{"compound": "Ir(hfac)(CO)2 adsorbed on Ir(211) precovered with 7.7 CO per nm²", "system": "1.82 nm² cell, hfac: hexafluoroacetylacetonate", "method": "rev-vdW-DF2", "remark": "this method missed its lab check on clean surfaces; it may split as it lands", "adsorption energy (negative if bound) [eV]": -1.40}
{"compound": "Si₂H₆ adsorbed on a silicon-terminated Mo₃Si(110) slab precovered with 17.7 fluorine atoms per nm²", "system": "1.35 nm² cell", "method": "rev-vdW-DF2", "remark": "this method missed its lab check on clean surfaces; the surface itself rearranges; it may split as it lands", "adsorption energy (negative if bound) [eV]": -0.28}
{"compound": "SiH2I2 adsorbed on Si-terminated CoSi2(111) precovered with 0.7 iPr-dad per nm²", "system": "1.49 nm² cell, iPr-dad: 1,4-diisopropyl-1,4-diazabutadiene", "method": "optB88-vdW//rev-vdW-DF2", "remark": "the same calculation in rev-vdW-DF2 missed its lab check on clean surfaces", "adsorption energy (negative if bound) [eV]": -0.81}
{"compound": "(CH₃)₃CNH₂(ads) on F-precovered Rh(111) with an F areal density of 9.9 × 10^14 cm⁻²", "system": "1.01 nm² cell", "method": "optB88-vdW//rev-vdW-DF2", "remark": "the same calculation in rev-vdW-DF2 missed its lab check on clean surfaces", "adsorption energy (negative if bound) [eV]": -2.53, "change in adsorption energy from the clean surface (positive if weaker) [eV]": -1.02}
{"compound": "bare Ge(111)-(2×2) with adatoms and rest atoms, with adsorbed O₃", "system": "coverage 0.60 per nm², intact", "method": "rev-vdW-DF2//r2SCAN+rVV10", "remark": "the same calculation in r2SCAN+rVV10 missed its lab check; at best metastable, as a reacted form is lower in r2SCAN+rVV10; a bond of the surface opens", "adsorption energy (negative if bound) [eV]": -2.45}
{"compound": "SiH₃CH₃ adsorbed on a silicon-terminated NbSi₂(10-12) slab precovered with 9.1 chlorine atoms per nm²", "system": "1.53 nm² cell", "method": "rev-vdW-DF2", "remark": "this method missed its lab check on clean surfaces; the surface itself rearranges; an adsorbed state may be short-lived; the layer has a lower arrangement that the search missed; the search may have missed a lower arrangement of the layer; may include a further rebuilding of the surface", "adsorption energy (negative if bound) [eV]": -0.37}
{"compound": "RuCl2(CO)3 adsorbed on Ru(0001) precovered with 13.2 Al per nm²", "system": "1.59 nm² cell", "method": "r2SCAN+rVV10//rev-vdW-DF2", "remark": "the same calculation in rev-vdW-DF2 missed its lab check on clean surfaces; an adsorbed state may be short-lived; it may split as it lands; the search may have missed a lower arrangement of the layer", "adsorption energy (negative if bound) [eV]": -4.19}
{"compound": "RhF₆ adsorbed on silicon-terminated RhSi(011) with the MnP structure (lattice axes b < a < c) and a precoverage of 12.6 Si per nm²", "system": "1.58 nm² cell", "method": "RPBE//rev-vdW-DF2", "remark": "the same calculation in rev-vdW-DF2 missed its lab check on clean surfaces; the surface itself rearranges; the layer rearranges into a higher form than its reference, and a lower one may exist; an adsorbed state may be short-lived; it may split as it lands; the search may have missed a lower arrangement of the layer", "adsorption energy (negative if bound) [eV]": -6.51}